Calculated properties

LaHo2SbO3 (C2/m), temperature: 300 by Boltzmann equation in PET-OMat, on a structure that the potential relaxed and DFT didn't -> average lattice thermal conductivity at 300 K from the Boltzmann transport equation with a machine-learned potential 2.85 W m-1 K-1, κL along the highest-κL direction (BTE, MLIP, 300 K) 4.11 W m-1 K-1, smallest eigenvalue of κ_lat (ML potential, phonon BTE, T = 300 K) 1.75 W m-1 K-1, ratio of κL along the most conductive direction to that along the least conductive at 300 K (Boltzmann transport, ML interatomic potential) 2.35, direction-averaged LTC in the isotopically pure limit at 300 K (MLP-based phonon BTE) 2.85 W m-1 K-1, mean relative phonon linewidth at 300 K (BTE, machine-learning potential) 2.5 %
trigonal gallium zirconium selenide Ga2ZrSe4 (P-3m1), temperature: 300 by Boltzmann equation in PET-MAD, on a structure that the potential relaxed and DFT didn't -> average lattice thermal conductivity at 300 K from the Boltzmann transport equation with a machine-learned potential 9.42 W m-1 K-1, κL along the highest-κL direction (BTE, MLIP, 300 K) 13.92 W m-1 K-1, smallest eigenvalue of κ_lat (ML potential, phonon BTE, T = 300 K) 0.43 W m-1 K-1, ratio of κL along the most conductive direction to that along the least conductive at 300 K (Boltzmann transport, ML interatomic potential) 32.58, direction-averaged LTC in the isotopically pure limit at 300 K (MLP-based phonon BTE) 9.81 W m-1 K-1, mean relative phonon linewidth at 300 K (BTE, machine-learning potential) 1.2 %
NaLaS2 (I41/amd), temperature: 300 by Boltzmann equation in PET-MAD, on a structure that the potential relaxed and DFT didn't -> average lattice thermal conductivity at 300 K from the Boltzmann transport equation with a machine-learned potential 4.00 W m-1 K-1, κL along the highest-κL direction (BTE, MLIP, 300 K) 4.70 W m-1 K-1, smallest eigenvalue of κ_lat (ML potential, phonon BTE, T = 300 K) 2.62 W m-1 K-1, ratio of κL along the most conductive direction to that along the least conductive at 300 K (Boltzmann transport, ML interatomic potential) 1.79, direction-averaged LTC in the isotopically pure limit at 300 K (MLP-based phonon BTE) 4.01 W m-1 K-1, mean relative phonon linewidth at 300 K (BTE, machine-learning potential) 4.1 %
rhombohedral calcium gallium arsenide CaGa2As2 (R-3m), temperature: 300, grain: 50 by Boltzmann equation in PET-MAD, on a structure that the potential relaxed and DFT didn't -> average lattice thermal conductivity at 300 K from the Boltzmann transport equation with a machine-learned potential 7.29 W m-1 K-1, κL along the highest-κL direction (BTE, MLIP, 300 K) 7.59 W m-1 K-1, smallest eigenvalue of κ_lat (ML potential, phonon BTE, T = 300 K) 6.69 W m-1 K-1, ratio of κL along the most conductive direction to that along the least conductive at 300 K (Boltzmann transport, ML interatomic potential) 1.13, direction-averaged LTC in the isotopically pure limit at 300 K (MLP-based phonon BTE) 7.36 W m-1 K-1, mean relative phonon linewidth at 300 K (BTE, machine-learning potential) 1.1 %